Computed values

formula, theory, remark, result
c-BN(110) covered by YGa, r2SCAN meta-GGA, -, interfacial energy per unit area (γ_int) 3.12 J/m²
"ZnSnAs2(110) (I-42d) covered by InGaAs2(112) (P-4m2) [zincblende (110)], coincidence cell 2", HSE06 hybrid DFT, not checked against measurements, valence band discontinuity ΔEv (positive if higher in the film) -0.01 eV; conduction band discontinuity ΔEc (positive if higher in the film) -0.08 eV
Zn(0001)–TiSi2(111) (C54 structure) interface, r2SCAN+rVV10, -, work of separation W_sep 1.37 J/m²; metal–substrate work of adhesion Wa (not exceeding 2σ_metal) 1.15 J/m²; contact angle θ 0 deg; interfacial distance 1.69 Å
AlSb(110) (F-43m) on GaN(110) (F-43m), r2SCAN+rVV10, -, work of separation W_sep 1.53 J/m²; shortest film–substrate distance 1.91 Å; dipole-induced potential shift at the interface 0.45 eV
"ZrO2–largely disordered SrTi interface, interfacial oxygen 2 nm⁻²", r2SCAN with HSE06 band edges, a learned potential made the glass; doubtful, p-SBH 4.40 eV
ScB2 on GaN(000-1), r2SCAN with HSE06 band edges, this method failed its lab check, n-SBH -1.00 eV; p-SBH 4.15 eV
V2AlC(0001) (P63/mmc) on ScAl3C3(0001) (P63/mmc), r2SCAN+rVV10, -, shortest film–substrate distance 2.74 Å; dipole-induced potential shift at the interface 2.51 eV
Cd(0001)–ZrSi(210) (FeB type) interface, r2SCAN+rVV10, -, work of separation W_sep 1.38 J/m²; metal–substrate work of adhesion Wa (not exceeding 2σ_metal) 0.92 J/m²; contact angle θ 0 deg; interfacial distance 2.30 Å